Calculated properties

According to HSE06@PBE, CdHgS2 (11-20) (space group #160) (4.1 Å film) has an electron affinity of 3.83 eV.